Ga2AlInTeSeS2 in Cm / rev-vdW-DF2 / formation energy -0.6 eV per atom
Rh3CoNi12 in P4/mmm / DFT-PBEsol / formation energy 0.0 eV per atom
Hf1 Rh1 Si1 in Pnma / r2SCAN+SOC / formation energy -1.1 eV per atom
Cu1 In1 Mg1 Pt1 in F4̄3m / DFT-HSE06 (remark: doubtful: it includes the strain energy of another functional's geometry) / formation energy -0.5 eV per atom
Mg4Se2I3Br in Cm / r2SCAN+D3(BJ) / formation energy -1.5 eV per atom
Pt2Cu13 in P-1 / rev-vdW-DF2 (remark: doubtful: it includes the strain energy of another functional's geometry) / formation energy -0.1 eV per atom
Cu12 Ni1 Pt1 in P1̄ / DFT-PBEsol / formation energy 0.0 eV per atom
Ge2 Mg2 S3 Te1 in Cm / DFT-HSE06 / formation energy -0.7 eV per atom